Calculated properties

Ta-W compound TaW₃ [P4/mmm]; PBEsol; resistivity times mean free path, ρλ (in the basal plane) 8.982 10⁻¹⁶ Ω m²; resistivity times mean free path, ρλ (along c) 8.854 10⁻¹⁶ Ω m²